formula  case  functional  remark  quadrupole coupling C_Q of ⁶⁷Zn [MHz]
a-InGaZnO4 (cooling rate 3 K/ps)  Zn atom (bonded to 4 O at 1.91 to 2.24 Å), defect-free, quenched sample 3  r2SCAN with semicore states  such values missed their lab check; a learned potential made the glass; the sign means little, as η is near 1  -33.6